First-principles data

With r2SCAN+D3(BJ)-ATM, we obtain for the neutral point defect Oᵢ in Al₄VO₇ (Cmcm, #63) (24-atom supercell) a M_tot per cell of 4 μ_B and a maximum local spin moment of 1.649 μ_B.

Calculations on the point defect Te_Br in a sheet of LuOBr (lutetium oxybromide) (with 12.5% tellurium) with WC (remark: doubtful: the moment doesn't fit the electron count, so bands are partly filled on this k-mesh) yield a M_tot per cell of 0.778 μ_B and a maximum local spin moment of 0.255 μ_B.

Calculations on the neutral point defect Rbᵢ in RbHS (rubidium hydrosulfide) (R3m, #160) (36-atom supercell) with PBEsol (remark: doubtful: the moment doesn't fit the electron count, so bands are partly filled on this k-mesh) yield a M_tot per cell of 0.750 μ_B and a maximum local spin moment of 0.061 μ_B.

Calculations on the point defect Fe_Cd in stannite-type SnCdCu₂Te₄ (1 in every 4 substituted) with r2SCAN+rVV10 (remark: doubtful: the moment doesn't fit the electron count, so bands are partly filled on this k-mesh) yield a M_tot per cell of 3.852 μ_B and a maximum local spin moment of 3.357 μ_B.